Simulation summary

r2SCAN+rVV10 predicts that the reaction Al-O + HCl → Al-Cl + H-O of one molecule with one Al-O bond in a-Al3O3N (scissile bond of 1.7 Å chosen to give a low-energy product, attacked Al center 4-fold coordinated by O, departing O 2-fold by Al with a bond angle of 166°) (remark: a learned potential made the glass; other bonds change too; the molecule falls apart with no barrier; the attacked bond doesn't fully break) has a ZPVE contribution to the reaction energy ΔEr (w.r.t. the gas-phase reactant and guest-free glass) of 0.17 eV.
r2SCAN+rVV10 predicts that the etch step F2(g) → F (on a further Ge) + F (on the site's neighbour H), with the surface's Ge-H (the named bond) parted, which frees HF (the first reaction of F2 near the Ge-H end group's bond of (*Ge)2(*GeH)GeH) on hydrogen-passivated Ge(100)-2×1 surface with one hydrogen atom on each dimer atom (in-plane cell area of 1.28 nm²) has a ZPE correction to the reaction energy (separated reactants → product) of 0.07 eV.
r2SCAN+rVV10 gives the reaction O-Hf(C5H5)(NMe2)2* + O → O-HfO(C5H5)(NMe2)* + NMe2 (ligand's substitution by a radical; following O-H* + HfCp(NMe2)3 → O-Hf(C5H5)(NMe2)2* + HNMe2; the grafted Hf is bonded to one O of the surface) on α-cristobalite SiO2(101) with a single-silanol density of 4.9 nm⁻² (simulation cell of area 1.63 nm²) a zero-point energy correction to the reaction energy (separated reactants to separated products) of -0.05 eV.
r2SCAN+rVV10 predicts that the reaction Al-O + CH3OH → Al-OCH3 + H-O of one molecule with one Al-O bond in a-LaAlO3 (at one 1.72 Å bond chosen for a low-energy saddle point, where the Al under attack has 4 O neighbours and the leaving O has 1 Al and 2 La, its other bonds lying at 103° and 143° to this one) (remark: a learned potential made the glass; other bonds change too; the attacked bond doesn't fully break) has a ZPVE contribution to the reaction energy ΔEr (w.r.t. the gas-phase reactant and guest-free glass) of 0.09 eV.